First-principles data

r2SCAN with independent particles and HSE06's gap, at 193 nm predicts that cubic LiRaF3 [Pm-3m] (gap: HSE06, wavelength: 193, thickness: 500) has a refractive index n at 193 nm (below the direct band gap) of 1.68 and a refractive-index anisotropy Δn at 193 nm (when below the direct energy gap) of 0.000.